Q: What does DFT-PBEsol give for an ordered substitutional alloy with S occupying 1/16 of the Ge sites in germanium (Ge) (Fd3̄m, cubic) (neutral Ge15S cell of symmetry F-43m)?
A: The mean a-axis lattice parameter in terms of the host cell is 5.705 Å.

Task: estimate the DFT-r2SCAN result for Nᵢ in gallium(III) arsenide (GaAs) (charge -1, Cs symmetry, local vibrational mode: the 3rd highest of 3, mostly of atoms other than the defect's N) (remark: may lie within the host's longitudinal optical band).
Answer: kinetic energy fraction of the mode localized on a Ga neighbor at 1.85 Å from the defect N 0.36, kinetic energy fraction of the mode localized on a Ga neighbor at 1.90 Å from the defect N 0.26 and fraction of the mode's kinetic energy on one As atom 1.84 Å from the defect N atom 0.17

Task: estimate the r²SCAN+rVV10//rev-vdW-DF2 result for AlI3 adsorbed on Al/Ir-terminated IrAl(110) precovered with 4.9 I per nm² (1.02 nm² cell) (remark: the same calculation in rev-vdW-DF2 missed its lab check on clean surfaces).
Answer: adsorption energy ΔE_ads (exothermic negative) -0.88 eV

Q: What does DFT-r2SCAN give for Ca segregant at the N-terminated Cu(111)/TiN(111) coincidence interface (substituting on the most open Cu site, one solute atom per 0.66 nm², matched at 4:3 surface cells, rotated by 30°, TiN strained by -2.4% and -2.4%) (remark: not checked against measurements; an idealized interface, with no sites tried inside the TiN; may depend strongly on the coverage; the two sides sheared, so it depends on the coverage)?
A: The solute binding energy relative to a substitutional site in bulk Cu, negative if bound is 0.08 eV.

Task: estimate the HSE06-D3(BJ)//r²SCAN+rVV10 result for the reaction Ge-O-H* + ZrCl4 → Ge-O-ZrCl3* + HCl (next cycle's ligand exchange; following O-H* + GeCl4 → O-GeCl3* + HCl and then O-GeCl3* + H2O → O-GeCl2(OH)* + HCl and then O-GeCl2(OH)* + H2O → O-GeCl(OH)2* + HCl and then O-GeCl(OH)2* + H2O → O-Ge(OH)3* + HCl; the grafted Ge is bonded to one O of the surface) on α-cristobalite SiO₂(101) at a hydroxyl coverage of 4.9 nm⁻² (one OH per silanol Si) (1.63 nm² cell) (remark: not checked against measurements).
Answer: binding energy of the reactant to the surface (negative if bound) -1.59 eV, net energy change from isolated reactants to isolated products -0.35 eV, overall reaction energy at the most favourable site found (isolated reactants → isolated products) -0.65 eV, reaction energy ΔEr before product desorption, referenced to the separated reactants -0.81 eV and energy of desorption of the volatile reaction product 0.46 eV

Task: estimate the DD-PBE0 on HSE06 geometries result for Co_Sn in tetragonal rutile stannic oxide (charge -1, spin 2, about D2h symmetry, nucleus: O with 2 Sn at 2.03 to 2.04 Å and 1 Co at 2.04 Å, 2.04 Å from the atom with the most spin, mean of 4 alike).
Answer: isotropic hyperfine interaction with the oxygen-17 nucleus -15.6 MHz, ¹⁷O dipolar hyperfine coupling T (A∥ = a_iso + 2T) -3.17 MHz, eQV_zz/h at the ¹⁷O nucleus 5.70 MHz and site spin magnetisation (Voronoi-cell integration) 0.108 electrons

Q: What does LAK on r²SCAN geometries give for a Zn atom (bonded to 5 O; 3.96 Å from the defect) at an O vacancy holding two H (charge +2; as one H on metal and a hydroxyl; the missing O was bonded to 4 Zn; nearest metals Zn at 1.9 Å, Zn at 1.9 Å, Zn at 2.0 Å, Zn at 2.0 Å and Ga at 3.6 Å) in amorphous phase of In-Ga-Zn-O with 5:1:6 cation stoichiometry (remark: such values missed their lab check; a learned potential made the glass; the sign means little, as η is near 1)?
A: The ⁶⁷Zn quadrupolar coupling constant C_Q is 14.1 MHz.

Q: What does rev-vdW-DF2 give for an ordered monolayer of the thiol C12H26S (R-SH → RS* + ½ H2, R = dodecyl) on bare (111)-oriented aluminum surface (3.63 molecules per nm², 1 per cell) (remark: this kind of calculation missed its lab check; such changes were mostly too negative; a thicker slab binds a little more weakly)?
A: The work function shift ΔΦ on coating is -0.85 eV.